First-principles data

| Compound | Space group | Case | Functional | Result |
|---|---|---|---|---|
| (010) Fe11 Si1 surface | No. 65 | 17.7 Å thin film | r²SCAN | surface energy σ 2.68 J/m² |
| (100) Ga3 Ta5 surface | No. 140 | 10.2 Å thin film | r2SCAN+SOC | electronic DOS in a window of about ±0.2 eV centered on the Fermi energy 0.764 states/eV per atom |
| In2 Pd3 Sb1 | - | thin film exposing the (110) face, ~12 Å thick, indexed on the ordered crystal's axes, outermost In replaced by Ga | optB88-vdW | work function φ 4.57 eV |
| Ca2 F12 In2 Li1 Na1 | No. 143 | - | r²SCAN | E_form -3.35 eV/atom |
| (101̄0) Mg1 Rh3 Y2 surface | No. 164 | 12.1 Å thin film | HSE06 | work function φ 3.46 eV |
| Sr2Ru3O8 | C2/m | (110) surface, 16.2 Å film | HISS | magnetic moment 0.36 μB per atom |
| Lu2Si2O7 | P21/m | P substituting for O (site 5 of 5), 1 in 28 | MACE-MPA-0 (machine-learned potential) | ΔE_sub 7.77 eV |
| Y1 Zn3 | No. 62 | - | r²SCAN | electronic DOS in a window of about ±0.4 eV centered on the Fermi energy 0.425 states/eV per atom |